Simulation summary

When (0001)-oriented wurtzite AlN between short-circuited cobalt-terminated CoAl(001) electrodes (single-domain film of 8 cation layers, abrupt interfaces, CsCl-type CoAl coherently strained to the film) is calculated with r²SCAN+rVV10 (remark: not checked against measurements), the zero-field OOP polarization of the mid-film geometry (layered-hexagonal ref.) is 133.5 μC/cm2, the displacement field D in the middle of the film is 132.0 μC/cm2, the mid-film ε_⊥ (vs. bulk clamped to the film's in-plane lattice) is -0.1 % and the avg. out-of-plane polar cation–anion offset (bulk) is 0.59 angstrom.
When a tetragonal P4mm BaTiO₃(001) slab between two TiC(001) contacts held at the same potential (16 cation planes thick, ending in TiO2 below and BaO above, rock-salt TiC strained to fit the film, abrupt single-domain model, polarized away from the top interface) is calculated with r²SCAN+rVV10 (remark: not checked against measurements; the electrode is strained by up to 8.2%; carriers spilled into the film in r2SCAN+rVV10, so barriers and fields reflect a pinned band edge, not the interface), the out-of-plane polarization of the mid-film structure, evaluated at zero field is 33.8 μC/cm2.
We ran r²SCAN+rVV10 on (0001)-oriented wurtzite Al₀.₆₇Sc₀.₃₃N between short-circuited titanium-terminated TiN(111) electrodes (12 cation layers thick, ordered alloy with minority cations in zigzag chains, rock-salt TiN strained to match the film, abrupt interfaces, single domain) (remark: not checked against measurements; the electrode is strained by up to 5.6%) and found that its zero-field OOP polarization of the mid-film geometry (layered-hexagonal ref.) is 110.5 μC/cm2, its displacement field D in the middle of the film is 112.5 μC/cm2 and its mid-film ε_⊥ (vs. bulk clamped to the film's in-plane lattice) is 0.5 %.
We ran r²SCAN+rVV10 on a short-circuited SrRuO₃/BaTiO₃/SrRuO₃ (001) capacitor with a tetragonal P4mm film and RuO₂-terminated electrodes (17 cation planes thick, ending in BaO, cubic perovskite SrRuO3 strained to fit the film, abrupt single-domain model, with La in place of all the outermost cations at its top interface, polarized away from the top interface) (remark: not checked against measurements; a band edge is near the Fermi level in r2SCAN+rVV10, so carriers may spill into the film) and found that its out-of-plane polarization of the mid-film structure, evaluated at zero field is 31.7 μC/cm2.
We ran r²SCAN+rVV10 on a polar Pca2_1 Hf₀.₅Zr₀.₅O₂(111) slab between the (0001) faces of two ruthenium electrodes shorted together (6 cation planes thick, ordered alloy, hcp Ru strained to fit the film, abrupt single-domain model, polarization counted from cubic fluorite, with Y in place of all the outermost cations and 1/2 O removed for each outermost cation at its top interface, polarized away from the top interface) (remark: not checked against measurements) and found that its P_⊥ (E = 0, mid-film structure, vs. cubic fluorite) is 26.8 μC/cm2, its displacement field D in the middle of the film is 25.1 μC/cm2, its mid-film ε_⊥ (vs. bulk clamped to the film's in-plane lattice) is 0.0 % and its avg. out-of-plane polar cation–anion offset (bulk) is 0.17 angstrom.
When (0001)-oriented wurtzite-type Ga₀.₆₇Sc₀.₃₃N between Ti(0001) electrodes at zero bias (film thickness 8 cation layers, ordered zigzag chains of the minor cation, hcp Ti constrained to the film's in-plane lattice, one domain) is calculated with r²SCAN+rVV10 (remark: not checked against measurements; an electrode reconstructed; an interface reacted), the zero-field OOP polarization of the mid-film geometry (layered-hexagonal ref.) is 118.9 μC/cm2, the displacement field D in the middle of the film is 120.7 μC/cm2 and the mid-film ε_⊥ (vs. bulk clamped to the film's in-plane lattice) is 0.1 %.
We ran r²SCAN+rVV10 on a wurtzite AlN(0001) thin-film capacitor with its top and bottom Rh(110) electrodes shorted together (film thickness 8 cation planes, face-centered cubic rhodium strained in-plane to match the film, atomically sharp interfaces, single-domain state) (remark: not checked against measurements) and found that its zero-field OOP polarization of the mid-film geometry (layered-hexagonal ref.) is 132.1 μC/cm2, its displacement field D in the middle of the film is 129.6 μC/cm2, its mid-film ε_⊥ (vs. bulk clamped to the film's in-plane lattice) is -0.2 % and its avg. out-of-plane polar cation–anion offset (bulk) is 0.59 angstrom.
When (0001)-oriented wurtzite Al₀.₇₅Y₀.₂₅N between short-circuited niobium-terminated NbN(111) electrodes (8 cation layers thick, ordered alloy with minority cations in zigzag chains, rock-salt NbN strained to match the film, abrupt interfaces, single domain) is calculated with r²SCAN+rVV10 (remark: not checked against measurements; the electrode is strained by up to 7.4%; an electrode reconstructed), the zero-field OOP polarization of the mid-film geometry (layered-hexagonal ref.) is 115.3 μC/cm2, the displacement field D in the middle of the film is 116.1 μC/cm2 and the mid-film ε_⊥ (vs. bulk clamped to the film's in-plane lattice) is -0.1 %.
When a polar Pca2_1 ZrO₂(001) slab between the (0001) faces of two rhenium electrodes shorted together (single-domain film of 8 cation planes, atomically sharp contacts to hcp rhenium strained to match it, polarization with respect to the cubic fluorite phase) is calculated with r²SCAN+rVV10 (remark: not checked against measurements; the electrode is strained by up to 6.0%), the P_⊥ (E = 0, mid-film structure, vs. cubic fluorite) is 62.1 μC/cm2, the displacement field D in the middle of the film is 63.7 μC/cm2 and the mid-film ε_⊥ (vs. bulk clamped to the film's in-plane lattice) is -0.4 %.
When a shorted capacitor of wurtzite AlN (0001) between W(110) electrodes (12 cation planes thick, bcc W strained to fit the film, abrupt single-domain model) is calculated with r²SCAN+rVV10 (remark: not checked against measurements), the zero-field OOP polarization of the mid-film geometry (layered-hexagonal ref.) is 136.6 μC/cm2, the displacement field D in the middle of the film is 138.0 μC/cm2, the mid-film ε_⊥ (vs. bulk clamped to the film's in-plane lattice) is 0.1 % and the avg. out-of-plane polar cation–anion offset (bulk) is 0.59 angstrom.
We ran r²SCAN+rVV10 on a shorted capacitor of polar (Pca21) HfO2 (111) between N-ended MoN(0001) electrodes (6 cation planes thick, NiAs-type MoN strained to fit the film, abrupt single-domain model, polarization counted from cubic fluorite) (remark: not checked against measurements; the electrode is strained by up to 5.9%; an electrode reconstructed) and found that its P_⊥ (E = 0, mid-film structure, vs. cubic fluorite) is 27.9 μC/cm2, its displacement field D in the middle of the film is 27.1 μC/cm2 and its mid-film ε_⊥ (vs. bulk clamped to the film's in-plane lattice) is 0.1 %.
When tetragonal (P4mm) PbTiO₃(001) sandwiched between short-circuited Ag(001) electrodes (17 cation planes thick, ending in PbO, fcc Ag strained to fit the film, abrupt single-domain model) is calculated with r²SCAN+rVV10 (remark: not checked against measurements; the electrode is strained by up to 5.0%; a band edge is near the Fermi level in r2SCAN+rVV10, so carriers may spill into the film), the out-of-plane polarization of the mid-film structure, evaluated at zero field is 63.2 μC/cm2.
We ran r²SCAN+rVV10 on a shorted capacitor of polar (Pca21) Hf0.5Zr0.5O2 (001) between RhAl(110) electrodes (8 cation planes thick, ordered alloy, CsCl-type RhAl strained to fit the film, abrupt single-domain model, polarization counted from cubic fluorite) (remark: not checked against measurements) and found that its P_⊥ (E = 0, mid-film structure, vs. cubic fluorite) is 60.7 μC/cm2, its displacement field D in the middle of the film is 61.8 μC/cm2, its mid-film ε_⊥ (vs. bulk clamped to the film's in-plane lattice) is -0.3 % and its avg. out-of-plane polar cation–anion offset (bulk) is 0.29 angstrom.
We ran r²SCAN+rVV10 on a shorted capacitor of polar (Pca21) HfO2 (111) between Cu(111) electrodes (6 cation planes thick, fcc Cu strained to fit the film, abrupt single-domain model, polarization counted from cubic fluorite) (remark: not checked against measurements; the electrode is strained by up to 6.2%; an electrode reconstructed) and found that its P_⊥ (E = 0, mid-film structure, vs. cubic fluorite) is 30.1 μC/cm2, its displacement field D in the middle of the film is 29.6 μC/cm2 and its mid-film ε_⊥ (vs. bulk clamped to the film's in-plane lattice) is 0.1 %.
We ran r²SCAN+rVV10 on a short-circuited SrRuO₃/PbTiO₃/SrRuO₃ (001) capacitor with a tetragonal P4mm film and SrO-terminated electrodes (single-domain TiO₂-terminated slab, 25 cation layers thick, cubic perovskite SrRuO₃ constrained to the slab's in-plane lattice, abrupt contacts) (remark: not checked against measurements; carriers spilled into the film in r2SCAN+rVV10, so barriers and fields reflect a pinned band edge, not the interface) and found that its out-of-plane polarization of the mid-film structure, evaluated at zero field is 62.1 μC/cm2.
We ran r²SCAN+rVV10 on tetragonal (P4mm) PbTiO₃(001) sandwiched between short-circuited Pt(001) electrodes (17 cation planes thick, ending in PbO, fcc Pt strained to fit the film, single domain, with Ba in place of all the outermost cations at its top interface, polarized toward the top interface) (remark: not checked against measurements; carriers spilled into the film in r2SCAN+rVV10, so barriers and fields reflect a pinned band edge, not the interface) and found that its out-of-plane polarization of the mid-film structure, evaluated at zero field is 72.0 μC/cm2 and its displacement field D in the middle of the film is 69.7 μC/cm2.